Zn$_2$Ag$_{10}$Sr in No. 69 by r²SCAN -> D(E$_F$) 0.28 per eV per atom
ScY$_3$Ba$_3$Te$_8$ in No. 166 by r2SCAN+rVV10 -> D(E$_F$) 0.34 per eV per atom
Au$_4$YSi$_2$ in No. 65 by r²SCAN -> D(E$_F$) 0.28 per eV per atom
RhNi$_3$Ca$_2$Sb$_4$ in No. 115 by r²SCAN -> D(E$_F$) 0.63 per eV per atom
PtIrSb$_4$ in No. 14 by r²SCAN -> D(E$_F$) 0.58 per eV per atom
GaZn$_5$Ir$_2$ in No. 71 by r²SCAN -> D(E$_F$) 0.27 per eV per atom
RhNi$_2$W in No. 59 by r²SCAN -> D(E$_F$) 0.90 per eV per atom
Pd$_2$Sc$_3$Ge$_4$ in No. 12 by r²SCAN -> D(E$_F$) 0.33 per eV per atom
Au$_2$VZr$_5$ in No. 115 by r²SCAN -> D(E$_F$) 0.57 per eV per atom
CuLaAs in No. 194 by r²SCAN -> D(E$_F$) 0.77 per eV per atom
IrRh$_8$ in No. 139 by r²SCAN -> D(E$_F$) 1.11 per eV per atom
ordered Ba$_{0.5}$Sr$_{0.5}$Bi$_2$ in No. 6 by r2SCAN+rVV10 -> D(E$_F$) 0.17 per eV per atom